Crystal, Space group, Case, Functional, d(Co–Co) of the most stretched bond at a biaxial strain of 10% [Å], d(Co–Co) of the most stretched bond at a biaxial strain of 12% [Å], d(Co–Co) of the most stretched bond at a biaxial strain of 14% [Å], d(Co–Co) of the most stretched bond at a biaxial strain of 16% [Å]
Co, P63/mmc, "in biaxial tension in (0001), equal strains in the plane, free along its normal", DFT (PBEsol), 2.703, 2.752, 2.801, 2.850